Simulation summary

Formula & Symmetry & System & Theory & Remark & Highest zone-center phonon frequency [cm-1] \\
\hline
ordered W$_{0.75}$Mo$_{0.25}$O$_3$ & P4 & - & PET-MAD-S 1.6 (machine-learned potential) & without LO-TO splitting & 1026 \\
GeSe$_6$Sn$_2$ & P$\bar{3}$1m & (0001) in-plane biaxial strain of +2.4% & MACE-MPA-0+D3(BJ) (machine-learned potential) & without LO-TO splitting & 201 \\
N$_3$Sc$_2$Y & P$\bar{3}$m1 & - & DFT-r2SCAN & without LO-TO splitting & 634 \\
rock-salt LaP & Fm-3m & +1.5% biaxial strain in the (001) plane & DFT-PBEsol & without LO-TO splitting & 186 \\
S$_2$Ta & - & freestanding sheet & DFT-PBE & without LO-TO splitting & 385 \\
LaNi$_2$ & P6/mmm & cell parameters taken from LaAg$_2$ & DFT-PBEsol & without LO-TO splitting & 121 \\
C$_2$NbSi & P6$_3$mc & external pressure of 5 GPa & DFT-PBEsol & without LO-TO splitting & 731 \\
Ag$_2$O$_6$SiTe & R3 & - & MACE-MPA-0 (machine-learned potential) & without LO-TO splitting & 672 \\
WMoSe2Te2 & P-6m2 & -2.25% biaxial strain in the (0001) plane & r2SCAN+D3(BJ) & without LO-TO splitting & 351 \\
AgCoCu$_3$ & Imm2 & - & EAM (force field) & doubtful: it relaxed to a cell whose proportions differ from the given one's by over 8%; without LO-TO splitting & 254 \\
Fe3CoNi2 & P4/mmm & - & MEAM (force field) & without LO-TO splitting & 270 \\
Pb2TiMnO6 & P4/mmm & - & SevenNet-l3i5 (machine-learned potential) & without LO-TO splitting & 647 \\